First-principles data

formula	symmetry	system	method	result
tetragonal ordered Hf0.5Zr0.25Ti0.25O2	P-42m	-	PBEsol	computed E_gap 3.44 eV
rhombohedral Ga3Y2N5	R-3m	-	AM05	volume 11.3 Å^3/atom
CeMg2Si2-type Pd2BaAs2	-	-	vdW-DF-cx	density of states within about 0.2 eV of the Fermi energy 0.387 states/eV per atom
tetragonal ordered InP0.5As0.5	P-4m2	0.5 GPa	GW (G0W0 from PBE)	computed E_gap 0.66 eV